Sn4Ge3C (P-43m) (ε_[111] = +1.2%, uniaxial) was studied in CHGNet 0.3.0 (machine-learned potential), where its strain-induced change in total energy equals 0.247 meV atom⁻¹ and its uniaxial stress (+ tensile, − compressive) equals 0.237 GPa.
Within PBEsol, PdNiSn2 (Pmc21) (ε_[010] = -3%, uniaxial) (remark: doubtful) is found to have a strain-induced change in total energy of 2.111 meV atom⁻¹.